Calculated properties

With GGA-PBEsol, we obtain for rhombohedral ordered In0.5Ga0.5AlO3 (space group R3) (remark: doubtful) a hole mass (harmonic mean over directions) of 2.047 m_e.
Calculations on a two-dimensional structure of rhombohedral BiSbSeTe2 (space group R3m) (layer number N = 1) with RPBE+D3 yield a hole mass (harmonic mean over directions) of 0.537 m_e.